DFT results

1. gaseous SiFCl2, name: dichlorofluorosilyl radical: binary-encounter-Bethe (BEB) theory on Hartree-Fock orbitals with an ωB97M-V threshold (remark: not checked against measurements) total electron ionization cross section at 10 eV 0.0556 Å², total electron ionization cross section at 12 eV 0.245 Å², total electron ionization cross section at 15 eV 0.897 Å², total electron ionization cross section at 20 eV 2.91 Å², total electron ionization cross section at 30 eV 5.97 Å², total electron ionization cross section at 50 eV 8.60 Å²
2. gaseous Ir(acac)(CO)2, name: (acetylacetonato)dicarbonyliridium: binary-encounter-Bethe (BEB) theory on Hartree-Fock orbitals with an ωB97M-V threshold (remark: not checked against measurements; Hartree-Fock's electronic state may differ from DFT's) total electron ionization cross section at 10 eV 0.380 Å², total electron ionization cross section at 12 eV 1.26 Å², total electron ionization cross section at 15 eV 2.96 Å², total electron ionization cross section at 20 eV 7.08 Å², total electron ionization cross section at 30 eV 14.6 Å², total electron ionization cross section at 50 eV 21.6 Å²